TlCu2Te2 (I4/mmm), (100) slab, 3.9 Å film
functional: PBEsol
electron work function: 5.0 eV